DFT results

Task: estimate the TASK result for a Ru-on-Si substitution (Ru_Si) in pyrite-type SiN2 (x_Ru = 12.5%).
Answer: net spin moment of the cell 1.999 μB and largest spin moment on one atom 1.488 μB

Task: estimate the r²SCAN+SOC result for a Ge-on-Si substitution (Ge_Si) in CaRh2Si2 [I4/mmm] (1 out of 10).
Answer: density of states within about 0.4 eV of the Fermi level 0.328 states/eV per atom

Task: estimate the DFT (LDA) result for Mg2MnI4Br2 [C2/m].
Answer: net moment 0.6 μB/atom

Task: estimate the HISS result for Ta5Pd(110) surface [P4/mmm] (7.0 Å thin film) (remark: doubtful: it includes the strain energy of another functional's geometry).
Answer: surface energy 2.8 J/m2